Calculated properties

Compound; System; Functional; Remark; Result
amorphous In-Zn oxide (In:Zn = 1:5); "Zn atom (bonded to 4 O; to 5 O without the defect; 2.38 Å from the defect) at an O vacancy holding one H (charge +1; as H on metal; the missing O was bonded to 1 In and 3 Zn; nearest metals Zn at 2.1 Å, Zn at 2.2 Å, Zn at 2.4 Å, In at 2.4 Å and Zn at 3.1 Å)"; r2SCAN; "such values missed their lab check; a learned potential made the glass"; "zinc-67 quadrupolar coupling C_Q 34.4 MHz; EFG tensor asymmetry 0.60"
amorphous Ga-Zn oxide (Ga:Zn = 1:2); "Zn atom (bonded to 4 O; 2.55 Å from the defect) at interstitial H (charge +1; as a hydroxyl; nearest metals Ga at 2.4 Å, Zn at 2.5 Å, Zn at 2.5 Å, Zn at 2.7 Å and Zn at 2.7 Å)"; HSE06 on r2SCAN geometries; "such values missed their lab check; a learned potential made the glass; includes a lasting rearrangement of the glass"; zinc-67 quadrupolar coupling C_Q 24.5 MHz